Simulation summary

Within PBE, Ba2BiTaO6 (space group P4/mmm) is found to have a V/N of 16.3 Å^3/atom.
Within PBE, HfWMo2N4 (space group C2/m) is found to have a V/N of 10.6 Å^3/atom.
SrCaPI (space group Pmm2) (at 3 GPa) was studied in GW (G0W0@PBEsol), where its computed E_gap equals 1.84 eV.
high quartz (silica) (under biaxial strain of +1% in the (0001) plane) was studied in PBEsol, where its electron effective mass equals 0.52 m0. In the lab, SiO2 (amorphous) shows an electron mass of 0.5 m_e (film, tunnelling effective mass, thermally grown thin oxide, Fowler-Nordheim tunnelling).
Within PET-OMAD-S+D3(BJ) (machine-learned potential), RbInTi2O6 (space group I-42m) (at 4 GPa) is found to have a V/N of 11.0 Å^3/atom.
Within HSEsol, rutile SnO2 (space group P42/mnm) (+2% biaxial strain in the (001) plane) is found to have a computed smallest direct gap of 2.085 eV. Experimentally, unstrained SnO2 (rutile, P42/mnm) has a band gap of 3.5 eV.
Within B3LYP, PbGe3Se4 (space group Pm) (under biaxial strain of +1.5% in the (001) plane) is found to have a computed E_gap of 1.84 eV.
Within MACE-MPA-0 (machine-learned potential), SnMoO5 (space group Amm2) (under 15 GPa pressure) is found to have a V/N of 13.4 Å^3/atom.
Within revTPSS, TiAl (titanium aluminide) (space group Cmmm) is found to have a density of states within about 0.2 eV of the Fermi energy of 0.877 states/eV per atom.
Al4P2AsSb (space group Pmm2) (at 3 GPa) was studied in GFN1-xTB (tight binding), where its V/N equals 21.3 Å^3/atom.
Cu (copper) was studied in PBE (remark: doubtful), where its bulk modulus K equals 142 GPa. Experiment gives it a bulk modulus of 140 GPa (293 K, soft).
An ultrathin sheet of CrGaBr6 was studied in LDA, where its E_vac − E_CBM equals 5.13 eV.